Calculated properties

At the r2SCAN+rVV10 level, Ce3Au3Bi4 in I-43d (at 300 K) shows a wavenumber below which vibrational modes carry 50% of the heat current of 22 cm^-1 and a wavenumber below which vibrational modes carry 90% of the heat current of 48 cm^-1.

According to r2SCAN, Zn4B6O13 in I-43m (temperature: 300 K) has a wavenumber below which vibrational modes carry 50% of the heat current of 71 cm^-1 and a wavenumber below which vibrational modes carry 90% of the heat current of 148 cm^-1.

According to r2SCAN, filled skutterudite CeFe4P12 in Im-3 (at 600 K) has a wavenumber below which vibrational modes carry 50% of the heat current of 151 cm^-1 and a wavenumber below which vibrational modes carry 90% of the heat current of 269 cm^-1.

At the r2SCAN level, cubic Sm2O3 (temperature: 300 K) shows a wavenumber below which vibrational modes carry 50% of the heat current of 45 cm^-1 and a wavenumber below which vibrational modes carry 90% of the heat current of 107 cm^-1.

According to r2SCAN+U, Co4B6O13 in I-43m (temperature: 300 K) has a wavenumber below which vibrational modes carry 50% of the heat current of 77 cm^-1 and a wavenumber below which vibrational modes carry 90% of the heat current of 156 cm^-1.

According to r2SCAN, Ti2O(PO4)2 in P-1 (temperature: 600 K) has a wavenumber below which vibrational modes carry 50% of the heat current of 65 cm^-1 and a wavenumber below which vibrational modes carry 90% of the heat current of 360 cm^-1.

According to r2SCAN, C2HN3 in Cmc21 (at 300 K) has a wavenumber below which vibrational modes carry 90% of the heat current of 410 cm^-1.

According to r2SCAN+rVV10, PdS2O6F2 in P-3 (temperature: 300 K) has a wavenumber below which vibrational modes carry 50% of the heat current of 44 cm^-1.

According to r2SCAN, Na2CaP4O12 in P4/nbm (temperature: 300 K) has a wavenumber below which vibrational modes carry 90% of the heat current of 463 cm^-1.

According to r2SCAN, Rb2CuV2O4(PO4)2 in P21/c (temperature: 300 K) has a wavenumber below which vibrational modes carry 50% of the heat current of 61 cm^-1.

According to r2SCAN, BC8 Si (temperature: 600 K) has a wavenumber below which vibrational modes carry 50% of the heat current of 90 cm^-1 and a wavenumber below which vibrational modes carry 90% of the heat current of 234 cm^-1.

According to r2SCAN, Na3MoO4Cl in P4/nmm (temperature: 300 K) has a wavenumber below which vibrational modes carry 90% of the heat current of 350 cm^-1.

At the r2SCAN level, CsCdP3O9 in Pnma (at 300 K) shows a wavenumber below which vibrational modes carry 90% of the heat current of 198 cm^-1.

At the r2SCAN+U level, BaCo(SO4)2 in P-1 (temperature: 300 K) shows a wavenumber below which vibrational modes carry 50% of the heat current of 63 cm^-1 and a wavenumber below which vibrational modes carry 90% of the heat current of 230 cm^-1.

At the r2SCAN level, Ga2P3O9F3 in P63/m (temperature: 300 K) shows a wavenumber below which vibrational modes carry 90% of the heat current of 214 cm^-1.

According to r2SCAN, RaPbSi2O6 in Cmcm (at 300 K) has a wavenumber below which vibrational modes carry 50% of the heat current of 57 cm^-1.

At the r2SCAN level, Cs2Al2O(AsO4)2 in P-1 (temperature: 300 K) shows a wavenumber below which vibrational modes carry 50% of the heat current of 46 cm^-1.

According to r2SCAN, Ba2(C3O3N3)(OCN) in P-1 (temperature: 300 K) has a wavenumber below which vibrational modes carry 90% of the heat current of 112 cm^-1.

At the r2SCAN+U level, quadruple perovskite TbCu3Fe4O12 (temperature: 300 K) shows a wavenumber below which vibrational modes carry 50% of the heat current of 63 cm^-1 and a wavenumber below which vibrational modes carry 90% of the heat current of 278 cm^-1.

At the r2SCAN level, Zr(SO4)2 in Pnma (temperature: 300 K) shows a wavenumber below which vibrational modes carry 50% of the heat current of 76 cm^-1 and a wavenumber below which vibrational modes carry 90% of the heat current of 290 cm^-1.

According to r2SCAN, CaCu3Sn4O12 in Im-3 (temperature: 300 K) has a wavenumber below which vibrational modes carry 50% of the heat current of 61 cm^-1 and a wavenumber below which vibrational modes carry 90% of the heat current of 212 cm^-1.

At the r2SCAN level, K6Si2O7 in P21/c (at 300 K) shows a wavenumber below which vibrational modes carry 90% of the heat current of 183 cm^-1.

At the r2SCAN level, CuV2O6 in C2/c (temperature: 300 K) shows a wavenumber below which vibrational modes carry 90% of the heat current of 689 cm^-1.

According to r2SCAN+U, quadruple perovskite CaCu3Mn4O12 (temperature: 600 K) has a wavenumber below which vibrational modes carry 50% of the heat current of 84 cm^-1 and a wavenumber below which vibrational modes carry 90% of the heat current of 261 cm^-1.